Within PET-MAD-S 1.6 (machine-learned potential), Ca4GaSb [P4/mmm] is found to have a shear modulus (Hill average) of 16.98 GPa, a Young's modulus (Hill average) of 43.29 GPa, an elastic constant C11 of 49.28 GPa, an elastic constant C12 of 29.44 GPa, an elastic constant C13 of 15.45 GPa and an elastic constant C33 of 69.00 GPa.